NiLaC2 (space group Amm2, No. 38) by r2SCAN meta-GGA → V/N 13.9 Å³ per atom
SrTe2O6 (space group P3, No. 143) by r2SCAN meta-GGA → V/N 14.8 Å³ per atom
Cu2ZnGa (space group P-3m1) by r2SCAN meta-GGA → V/N 13.5 Å³ per atom
MnAgRb2Cl6 (space group Fm-3m, No. 225) by r²SCAN+U+rVV10 → V/N 25.4 Å³ per atom
Cd3Hg2Ca (space group P6/mmm, No. 191) by r2SCAN meta-GGA → V/N 24.4 Å³ per atom
LiCl2 (space group P4_2/mnm, No. 136) by r²SCAN+rVV10 → V/N 22.4 Å³ per atom
Fe2Si (space group P-3m1) by r2SCAN meta-GGA → V/N 10.6 Å³ per atom
PtZrCa (space group F-43m, No. 216) by r2SCAN meta-GGA → V/N 24.5 Å³ per atom
Hf4N5 (space group C2/m, No. 12) by r2SCAN meta-GGA → V/N 12.7 Å³ per atom
GaYGe (space group I4_1md, No. 109) by r²SCAN+rVV10 → V/N 20.3 Å³ per atom
KLiZn(N3)4 (space group I222) by r2SCAN meta-GGA → V/N 18.2 Å³ per atom
Li2AuP (space group P63/mmc) by r2SCAN meta-GGA → V/N 15.3 Å³ per atom
hexagonal SrLiPO4 by r²SCAN+rVV10 → V/N 12.8 Å³ per atom
RbBrClF (space group Cm) by r²SCAN+rVV10 → V/N 29.6 Å³ per atom
MgSe (space group P6_3/mmc, No. 194) by HSE06 hybrid DFT → V/N 24.6 Å³ per atom
CaTlF3 (space group C2/m, No. 12) by r²SCAN+rVV10 → V/N 17.1 Å³ per atom
UBaNa2OS4 (space group Pm, No. 6) by r2SCAN meta-GGA → V/N 23.4 Å³ per atom
Pd2Li3H5 (space group Immm, No. 71) by r2SCAN meta-GGA → V/N 9.0 Å³ per atom
VTl3O4 (space group P6_3, No. 173) by r2SCAN meta-GGA → V/N 21.5 Å³ per atom
Ni2TlS3 (space group R-3m, No. 166) by r²SCAN+rVV10 → V/N 18.9 Å³ per atom
BC2N (space group Pmm2, No. 25) by r²SCAN+D4 → V/N 5.8 Å³ per atom
Y2CF (space group R-3m, No. 166) by r2SCAN meta-GGA → V/N 17.9 Å³ per atom
Ac4As3Br (space group Pm-3m, No. 221) by r²SCAN+rVV10 → V/N 32.3 Å³ per atom
Cs2BaTe2 (space group P-3m1) by r²SCAN+rVV10 → V/N 49.2 Å³ per atom